formula  functional  remark  thermochemical onset at 0 K [eV]
production of SiH3⁻ plus NbCl4 by dissociative attachment of a free electron to vapor-phase Nb(SiH3)Cl4  ωB97M-V//ωB97X-D3(BJ)  not checked against measurements  -0.08
process ScHCl2(g) + e⁻ → ScCl2(g) + H⁺(g) + 2e⁻  PBE0-D3(BJ)//ωB97X-D3(BJ)  not checked against measurements  16.58